VAu<sub>6</sub>Zn (P4/mmm, No. 123)
functional: r2SCAN meta-GGA
net moment: 0.00 μB per atom

Cu<sub>5</sub>Co<sub>3</sub>Ni<sub>6</sub> (Cm, No. 8)
functional: r2SCAN meta-GGA
net moment: 0.66 μB per atom

Rh<sub>4</sub>NiCu<sub>5</sub> (P3m1, No. 156), +1% biaxial strain in the (0001) plane
functional: r2SCAN meta-GGA
net moment: 0.15 μB per atom

Fe<sub>2</sub>Pt<sub>3</sub>Ni<sub>2</sub> (I4mm, No. 107)
functional: HSE06 hybrid DFT
net moment: 1.32 μB per atom

Cd2IrO4 (P2/m), on the lattice of Mn2IrO4
functional: vdW-DF-cx
net moment: 0.00 μB per atom

Sc<sub>2</sub>Co<sub>3</sub>Ir<sub>3</sub>B<sub>4</sub> (P6/mmm, No. 191), +1.12% shear strain between [1-100] and [0001]
functional: DFT (PBEsol)
net moment: 0.00 μB per atom

VTi<sub>2</sub>S<sub>2</sub>Se<sub>4</sub> (P3m1, No. 156), on the lattice of TaTi2S2Se4
functional: rev-vdW-DF2
net moment: 0.08 μB per atom

U2N2Te (P-3m1)
functional: AM05
net moment: 0.75 μB per atom